At the DFT (r2SCAN) level, Al$_2$S$_3$ (I4$_1$md) shows a ρ of 2.074 g cm⁻³ and a cell length a of 6.741 Å. In experiments on Al2S3 (β, P63mc), the density is 2.47 g/cm³. According to hybrid DFT (HSE06), SrZn$_2$As$_2$ (I4/mmm) has a ρ of 5.569 g cm⁻³, a ⟨d$_{NN}$⟩ of 2.727 Å, a cell length a of 4.049 Å, a c-axis lattice parameter of 13.40 Å and an average nearest-neighbor distance at the 4-coordinate Zn site of 2.567 Å. According to DFT (PBEsol), Mo$_6$RhCu (Pm$\bar{3}$) has a ρ of 10.52 g cm⁻³, a ⟨d$_{NN}$⟩ of 2.506 Å, a cell length a of 4.894 Å and an average nearest-neighbor distance at the 12-coordinate Rh site of 2.740 Å. At the DFT (r2SCAN) level, Zr$_2$PdSb$_3$ (P$\bar{4}$m2) shows a ρ of 8.031 g cm⁻³, a ⟨d$_{NN}$⟩ of 2.914 Å, a cell length a of 3.955 Å, a c-axis lattice parameter of 8.648 Å and an average nearest-neighbor distance at the 9-coordinate Zr site of 3.003 Å. At the DFT (PBEsol) level, NaLaHf2O6 (R3) shows a ρ of 7.733 g cm⁻³, a ⟨d$_{NN}$⟩ of 2.120 Å, a cell length a of 5.700 Å and a mean separation ⟨d⟩ between hafnium and its 6 closest neighbors of 2.077 Å. At the DFT (r2SCAN) level, VNb$_2$ (I4/mmm) shows a ρ of 7.960 g cm⁻³, a ⟨d$_{NN}$⟩ of 2.739 Å, a cell length a of 3.191 Å, a c-axis lattice parameter of 9.701 Å and an average nearest-neighbor distance at the 8-coordinate Nb site of 2.796 Å. According to DFT (r2SCAN), HfZr3Ag8 (Immm) has a ρ of 9.718 g cm⁻³, a ⟨d$_{NN}$⟩ of 2.876 Å, a cell length a of 4.994 Å, a lattice parameter b of 9.005 Å, a c-axis lattice parameter of 9.993 Å and an average nearest-neighbor distance at the 10-coordinate Ag site of 2.927 Å. At the DFT (r2SCAN) level, Cd4AsP7 (P2) shows a ρ of 4.503 g cm⁻³, a ⟨d$_{NN}$⟩ of 2.351 Å, a cell length a of 4.508 Å, a lattice parameter b of 7.713 Å, a c-axis lattice parameter of 7.862 Å and a lattice angle β of the conventional cell of 90.24 °. According to DFT (r2SCAN), RuPdAs (P4/nmm) has a ρ of 9.938 g cm⁻³, a ⟨d$_{NN}$⟩ of 2.410 Å, a cell length a of 3.945 Å, a c-axis lattice parameter of 6.065 Å and an average nearest-neighbor distance at the 12-coordinate Ru site of 2.736 Å. According to DFT (r2SCAN), K$_2$NaAgF$_6$ (Fm$\bar{3}$m) has a ρ of 3.498 g cm⁻³, a ⟨d$_{NN}$⟩ of 2.266 Å, a cell length a of 8.497 Å and an average nearest-neighbor distance at the 6-coordinate Ag site of 2.067 Å. According to DFT (r2SCAN), SrAs$_2$O$_6$ (P$\bar{3}$1m) has a ρ of 4.935 g cm⁻³, a ⟨d$_{NN}$⟩ of 1.914 Å, a cell length a of 4.871 Å, a c-axis lattice parameter of 5.460 Å and a mean separation ⟨d⟩ between arsenic and its 6 closest neighbors of 1.838 Å. Measurements on it find a = 4.85, c = 5.41 Å (PbSb2O6 type). According to DFT (r2SCAN), LiZrNO (Pmmn) has a ρ of 4.863 g cm⁻³, a ⟨d$_{NN}$⟩ of 2.150 Å, a cell length a of 3.218 Å, a lattice parameter b of 4.313 Å, a c-axis lattice parameter of 6.305 Å and a mean separation ⟨d⟩ between zirconium and its 6 closest neighbors of 2.177 Å.